{"compound": "NaAg₃HfS₄", "space_group": "P4̄3m", "method": "TASK", "calculated band gap [eV]": 2.79}